First-principles data

According to DFT (PBEsol), Na2PtS2 (Immm) has a cell volume per atom of 19.7 Å³ per atom. At the LDA (VWN) level, Au4Al (I4/m) shows a calculated electronic band gap of 0.00 eV. In experiments on Au4Al (cubic), the band gap is 0 eV (metallic, no gap). At the HISS level, GeSnS2Se2 (Cm) (on the lattice of ZrSnS2Se2) shows a calculated direct gap Eg,dir of 1.484 eV. At the r2SCAN meta-GGA level, Cs2GeF2Cl4 (I4/mmm) (+3% biaxial strain in the (001) plane) (remark: without LO-TO splitting) shows a maximum zone-center phonon frequency (no LO-TO splitting) of 610 cm^-1.